Computed values

When an Au-for-Cu substitution in monoclinic intermetallic YCu4Ga8 (C2/m, No. 12) (1 of 8 replaced) is calculated with DFT (PBEsol), the DOS near EF (about ±0.4 eV) is 0.297 states/eV per atom. When monoclinic CLa8Ni6O15 (C2/m, No. 12) is calculated with r2SCAN meta-GGA, the DOS near EF (about ±0.4 eV) is 0.113 states/eV per atom, the near-EF spin polarization is -5.67 % and the largest single-site spin moment (m_max) is 0.917 μ_B. When a neutral Pd vacancy (site 2 of 5) in MnPd14Ag (P4/mmm) (32-atom cell) is calculated with r2SCAN meta-GGA, the DOS near EF (about ±0.4 eV) is 1.062 states/eV per atom, the near-EF spin polarization is -21.39 %, the net spin magnetization integrated over the cell is 17.18 μ_B and the largest single-site spin moment (m_max) is 4.330 μ_B. We ran vdW-DF2 on RuCo2Ni3Al6 (Pmm2) and found that its DOS near EF (about ±0.4 eV) is 0.417 states/eV per atom, its near-EF spin polarization is 3.10 % and its largest single-site spin moment (m_max) is 0.509 μ_B.